r2SCAN meta-GGA predicts that the (001) facet of FeSi-type ruthenium monosilicide in P213, no. 198 (film thickness 7.1 Å) has an E_vac − E_F of 4.65 eV.
DFT (PBEsol) gives the (111) facet of fluorite-type cobalt disilicide (film thickness 9.2 Å) an E_vac − E_F of 5.24 eV. When CoSi2 (Fm-3m) is measured, the work function is 4.4 eV.